Calculated properties

Formula, Case, Method, Remark, Result
gaseous GeCl2(OEt), name: dichloro(ethoxo)germanium, G0W0@ωB97X-D3(BJ)//ωB97X-D3(BJ), not checked against measurements, "negative of the energy of occupied level 19 relative to vacuum, counted from the highest, degenerate levels grouped 18.1 eV; negative of the energy of occupied level 20 relative to vacuum, counted from the highest, degenerate levels grouped 21.1 eV; negative of the energy of occupied level 21 relative to vacuum, counted from the highest, degenerate levels grouped 24.6 eV; negative of the energy of occupied level 22 relative to vacuum, counted from the highest, degenerate levels grouped 25.0 eV; negative of the energy of occupied level 23 relative to vacuum, counted from the highest, degenerate levels grouped 25.5 eV; negative of the energy of occupied level 24 relative to vacuum, counted from the highest, degenerate levels grouped 31.2 eV"
gaseous Rh(NH2)(OAc)2, name: bis(acetato)(amido)rhodium, G0W0@ωB97X-D3(BJ)//ωB97X-D3(BJ), not checked against measurements, "negative of the energy of occupied level 19 relative to vacuum, counted from the highest, degenerate levels grouped 30.0 eV; negative of the energy of occupied level 20 relative to vacuum, counted from the highest, degenerate levels grouped 33.2 eV"
gaseous Hf(OMe)4(NHMe2), name: (dimethylamine)tetramethoxohafnium, G0W0@ωB97X-D3(BJ)//ωB97X-D3(BJ), not checked against measurements, "negative of the energy of occupied level 19 relative to vacuum, counted from the highest, degenerate levels grouped 28.9 eV; negative of the energy of occupied level 20 relative to vacuum, counted from the highest, degenerate levels grouped 29.4 eV"
gaseous TiCl2(OtBu), name: (tert-butoxo)dichlorotitanium, G0W0@ωB97X-D3(BJ)//ωB97X-D3(BJ), not checked against measurements, "negative of the energy of occupied level 19 relative to vacuum, counted from the highest, degenerate levels grouped 25.3 eV; negative of the energy of occupied level 20 relative to vacuum, counted from the highest, degenerate levels grouped 30.8 eV"
gaseous IrCp(PMe3), name: (cyclopentadienyl)(trimethylphosphine)iridium, G0W0@ωB97X-D3(BJ)//ωB97X-D3(BJ), not checked against measurements, "negative of the energy of occupied level 19 relative to vacuum, counted from the highest, degenerate levels grouped 14.2 eV; negative of the energy of occupied level 20 relative to vacuum, counted from the highest, degenerate levels grouped 14.9 eV; negative of the energy of occupied level 21 relative to vacuum, counted from the highest, degenerate levels grouped 15.4 eV; negative of the energy of occupied level 22 relative to vacuum, counted from the highest, degenerate levels grouped 17.3 eV; negative of the energy of occupied level 23 relative to vacuum, counted from the highest, degenerate levels grouped 17.7 eV; negative of the energy of occupied level 24 relative to vacuum, counted from the highest, degenerate levels grouped 18.0 eV"
gaseous CoCl2(NCMe), name: (acetonitrile)dichlorocobalt, G0W0@ωB97X-D3(BJ)//ωB97X-D3(BJ), not checked against measurements, "negative of the energy of occupied level 19 relative to vacuum, counted from the highest, degenerate levels grouped 16.7 eV; negative of the energy of occupied level 20 relative to vacuum, counted from the highest, degenerate levels grouped 17.2 eV; negative of the energy of occupied level 21 relative to vacuum, counted from the highest, degenerate levels grouped 17.6 eV; negative of the energy of occupied level 22 relative to vacuum, counted from the highest, degenerate levels grouped 19.0 eV; negative of the energy of occupied level 23 relative to vacuum, counted from the highest, degenerate levels grouped 19.1 eV; negative of the energy of occupied level 24 relative to vacuum, counted from the highest, degenerate levels grouped 23.5 eV"
gaseous SeO2(OH), name: hydroxodioxoselenium, G0W0@ωB97X-D3(BJ)//ωB97X-D3(BJ), not checked against measurements, "negative of the energy of occupied level 19 relative to vacuum, counted from the highest, degenerate levels grouped 31.9 eV; negative of the energy of occupied level 20 relative to vacuum, counted from the highest, degenerate levels grouped 34.0 eV"
gaseous ScH(NEtMe)2, name: bis(ethylmethylamido)hydridoscandium, G0W0@ωB97X-D3(BJ)//ωB97X-D3(BJ), not checked against measurements, "negative of the energy of occupied level 19 relative to vacuum, counted from the highest, degenerate levels grouped 27.0 eV; negative of the energy of occupied level 20 relative to vacuum, counted from the highest, degenerate levels grouped 37.9 eV"
gaseous Co(MeCp)H, name: hydrido(methylcyclopentadienyl)cobalt, G0W0@ωB97X-D3(BJ)//ωB97X-D3(BJ), not checked against measurements, "negative of the energy of occupied level 19 relative to vacuum, counted from the highest, degenerate levels grouped 13.8 eV; negative of the energy of occupied level 20 relative to vacuum, counted from the highest, degenerate levels grouped 13.9 eV; negative of the energy of occupied level 21 relative to vacuum, counted from the highest, degenerate levels grouped 14.1 eV; negative of the energy of occupied level 22 relative to vacuum, counted from the highest, degenerate levels grouped 14.6 eV; negative of the energy of occupied level 23 relative to vacuum, counted from the highest, degenerate levels grouped 14.7 eV; negative of the energy of occupied level 24 relative to vacuum, counted from the highest, degenerate levels grouped 14.7 eV"
gaseous OsI3, name: osmium triiodide, G0W0@ωB97X-D3(BJ)//ωB97X-D3(BJ), not checked against measurements, "negative of the energy of occupied level 19 relative to vacuum, counted from the highest, degenerate levels grouped 12.9 eV; negative of the energy of occupied level 20 relative to vacuum, counted from the highest, degenerate levels grouped 13.2 eV; negative of the energy of occupied level 21 relative to vacuum, counted from the highest, degenerate levels grouped 21.1 eV; negative of the energy of occupied level 22 relative to vacuum, counted from the highest, degenerate levels grouped 21.5 eV; negative of the energy of occupied level 23 relative to vacuum, counted from the highest, degenerate levels grouped 21.7 eV"
gaseous Cu(OAc)2, name: bis(acetato)copper, G0W0@ωB97X-D3(BJ)//ωB97X-D3(BJ), not checked against measurements, "negative of the energy of occupied level 19 relative to vacuum, counted from the highest, degenerate levels grouped 14.6 eV; negative of the energy of occupied level 20 relative to vacuum, counted from the highest, degenerate levels grouped 14.7 eV; negative of the energy of occupied level 21 relative to vacuum, counted from the highest, degenerate levels grouped 16.2 eV; negative of the energy of occupied level 22 relative to vacuum, counted from the highest, degenerate levels grouped 16.3 eV; negative of the energy of occupied level 23 relative to vacuum, counted from the highest, degenerate levels grouped 16.3 eV; negative of the energy of occupied level 24 relative to vacuum, counted from the highest, degenerate levels grouped 16.5 eV"
gaseous SbOCl2, name: dichlorooxoantimony, G0W0@ωB97X-D3(BJ)//ωB97X-D3(BJ), not checked against measurements, "negative of the energy of occupied level 19 relative to vacuum, counted from the highest, degenerate levels grouped 28.7 eV; negative of the energy of occupied level 20 relative to vacuum, counted from the highest, degenerate levels grouped 30.8 eV"